Task: estimate the ωB97X-D3(BJ) result for gaseous Te(OMe)2⁻ (doublet, anion of: dimethoxotellurium).
Answer: Te-O distance (center to ligand) 2.134 Å and O-Te-O angle 174 degrees